Task: estimate the G0W0 from HSE06 (with r2SCAN's spin-orbit coupling added) result for schiavinatoite (BNbO$_{4}$) (start: HSE06).
Answer: minimum direct G0W0 band gap with spin-orbit coupling (HSE06 starting point) 4.76 eV and minimum direct gap minus fundamental gap (G0W0 on HSE06, with spin-orbit coupling) 0.00 eV